Computed values

Calculations on GaCo4 (#87) with PBEsol yield a formation enthalpy of -0.09 eV per atom.

With r²SCAN+rVV10, we obtain for Bi2Sc2Sb2Te9 (#8) (remark: doubtful: it includes the strain energy of another functional's geometry) a formation enthalpy of -0.60 eV per atom.

With HSE06, we obtain for Ni3Pt3Mo (#176) (remark: doubtful: it includes the strain energy of another functional's geometry) a formation enthalpy of -0.05 eV per atom.

With PBEsol, we obtain for Pd5Fe4 (#139) a formation enthalpy of -0.01 eV per atom.

With PET-OMat-S (machine-learned potential), we obtain for MnFe5Co2Ni2 (P4mm) a formation enthalpy of 0.01 eV per atom.

With HSE06, we obtain for V2NiF12 (#2) (remark: doubtful: it includes the strain energy of another functional's geometry) a formation enthalpy of -2.71 eV per atom.

With r²SCAN+rVV10, we obtain for ordered In0.5Al0.5Cl3 (#5) a formation enthalpy of -1.65 eV per atom.

With r²SCAN+SOC, we obtain for LaPdGe2 (Cmcm) (remark: doubtful: it includes the strain energy of another functional's geometry) a formation enthalpy of -0.89 eV per atom.

With PET-MAD-S 1.6 (machine-learned potential), we obtain for In2Lu4C3At6 (#12) (remark: doubtful: it includes the strain energy of another functional's geometry) a formation enthalpy of -0.65 eV per atom.

With LDA, we obtain for CsHgBrI2 (P21/m) (remark: doubtful: it includes the strain energy of another functional's geometry) a formation enthalpy of -1.12 eV per atom.

With MACE-MPA-0 (machine-learned potential), we obtain for Co2N (#58) a formation enthalpy of 0.04 eV per atom.

Calculations on MoNb2Si2 (#127) with HSE06 yield a formation enthalpy of -0.65 eV per atom.